Computed values

RbMgAgTe2 in I-4m2, +1% uniaxial strain along [001] | SCAN | V/N 31.9 Å3/atom
ordered In0.8Al0.2P0.8Sb0.2 in R3m | r2SCAN meta-GGA | V/N 26.4 Å3/atom